Formula & System & Method & Remark & Isotropic ⁶⁹Ga hyperfine coupling [MHz] & Principal ⁶⁹Ga hyperfine value (smallest in size) [MHz] & Principal ⁶⁹Ga hyperfine value (middle in size) [MHz] & Principal ⁶⁹Ga hyperfine value (largest in size) [MHz] \\
\hline
amorphous Ga2O3 & Ga atom (neighbours O at 1.80, 1.80, 1.87 and 1.88 Å; nearest metal Ga at 2.86 Å; 2.11 Å from the defect) at an O vacancy (charge +1; the missing O was bonded to 3 Ga; nearest metals Ga at 1.8 Å, Ga at 2.1 Å, Ga at 3.0 Å, Ga at 3.2 Å and Ga at 3.3 Å) & HSE06 on r2SCAN geometries & not checked against measurements; a learned potential made the glass; this method's Ga and In couplings were 30 to 70% too small in two measured radicals; the isotropic part lacks core polarization; this form is never the stable one in HSE06 & 5.7 & -0.7 & 1.1 & 16.8 \\
low-density amorphous InGaZnO4 (5.24 g/cm³) & Ga atom (neighbours O at 1.83, 1.83 and 1.88 Å; nearest metal Ga at 3.14 Å; 1.73 Å from the defect) with the most spin in its sphere at an O vacancy (charge +1; the missing O was bonded to 2 Ga and 2 Zn; nearest metals Ga at 1.7 Å, Zn at 2.1 Å, Zn at 2.3 Å, Ga at 2.6 Å and Zn at 3.5 Å) & r2SCAN & not checked against measurements; a learned potential made the glass; the structure isn't a minimum in HSE06; this method's Ga and In couplings were 30 to 70% too small in two measured radicals; the isotropic part lacks core polarization; this form is never the stable one in HSE06 & 1853 & 1786 & 1789 & 1984 \\